Crystal, Space group, Method, Remark, Result
NbRuCuAl, F-43m, LDA, without LO-TO splitting, ω_max(Γ) 291 1/cm
Sc2PdCu, P4/mmm, HSE06, -, formation energy from the elements -0.67 eV atom⁻¹
ZnHg3S2Te2, R3m, Stillinger-Weber (force field), without LO-TO splitting, ω_max(Γ) 336 1/cm
TaPt, "Cmcm, No. 63", WC, doubtful: it includes the strain energy of another functional's geometry, formation energy from the elements -0.57 eV atom⁻¹